Computed values

[r2SCAN] Zr4Co2In5 [P2/m]: modulus of rigidity (G) = 61 GPa, Young modulus = 151 GPa
[r2SCAN] Ta4NbGe3 [I4/mcm]: modulus of rigidity (G) = 117 GPa, Young modulus = 297 GPa